Computed values

Within B3LYP-D4/C-PCM, the second TS in the oxidation of the Si-Si linkage of the Si(SiH3)(OH)2-SiH3 Si cluster by anionic HO2⁻ in aqueous solution (1 further explicit water, etchant at 1 mol/L, multistep oxidation; at this point: Si-O forms, Si-Si breaks, O-O breaks and H transfer) is found to have a silicon–silicon separation along the bond to the leaving group of 2.476 Å and a magnitude of the imaginary wavenumber of 402 cm-1.
the third transition state in the aqueous cleavage of the Si-Si bond of Si(OH)3-Si(GeH3)3 (a cluster model of SiGe) by OH⁻ (3 further explicit waters, etchant at 1 mol/L, associative path; at this point: H transfer) was studied in B3LYP-D4/C-PCM, where its silicon–silicon separation along the bond to the leaving group equals 3.899 Å and its magnitude of the imaginary wavenumber equals 1551 cm-1.
Within B3LYP-D4/C-PCM, the second intermediate in the aqueous cleavage of the Si-Si bond of SiH2F-SiH3 (a cluster model of silicon) by HF2⁻ with NH4⁺ (3 further explicit waters, etchant at 1 mol/L, its parts already together, associative path; at this point: with the bond broken and a new group on the center) is found to have a silicon–silicon separation along the bond to the leaving group of 4.141 Å.
Within B3LYP-D4/C-PCM, the second intermediate in the aqueous cleavage of the Si-Si bond of SiF3-Si(SiH3)2GeH3 (a cluster model of SiGe) by F⁻ (3 further explicit waters, etchant at 1 mol/L, associative path; at this point: adduct) is found to have a silicon–silicon separation along the bond to the leaving group of 2.420 Å, an internuclear separation R(Si–O) of the new bond of 1.981 Å and a ∠(new bond, bond to LG) of 92 degrees.